DFT results

Q: What does DFT (PBEsol) give for beryllium cadmium oxide (Be<sub>3</sub>CdO<sub>4</sub>) (Pm)?
A: The total (electronic + ionic) dielectric constant is 9.

Q: What does r2SCAN meta-GGA give for magnesium sulfide (P6<sub>3</sub>mc)?
A: The total (electronic + ionic) dielectric constant is 6.
Experimentally, MgS (rock salt, Fm-3m) has a static permittivity of 11.

Q: What does DFT (PBE) give for hexagonal lithium peroxide (under uniaxial strain of -0.8% in the [11-20] direction)?
A: The total (electronic + ionic) dielectric constant is 10.

Q: What does DFT-LDA give for cubic strontium fluoride (Fm-3m)?
A: The total (electronic + ionic) dielectric constant is 7.
Experiment gives it a static permittivity of 6.48.

Q: What does DFT-LDA give for barium hydride iodide (P4/nmm) (+2.25% shear, axes [100] and [001])?
A: The total (electronic + ionic) dielectric constant is 9.

Q: What does DFT (PBE) give for sphalerite zinc selenide ((001)-plane biaxial strain: -4.5%, cell clamped out of plane)?
A: The total (electronic + ionic) dielectric constant is 10.
When unstrained ZnSe (zincblende, F-43m) is measured, the static permittivity is 9.2.

Q: What does DFT (PBE) give for polar orthorhombic zirconia (biaxially strained by +2% in the (100) plane)?
A: The total (electronic + ionic) dielectric constant is 33.
As measured, ZrO2 (phase not stated) has a static permittivity of 25 (gate dielectric).

Task: estimate the DFT (PBE) result for defect chalcopyrite HgGa2Se4 (I-4) (remark: doubtful).
Answer: total (electronic + ionic) dielectric constant 14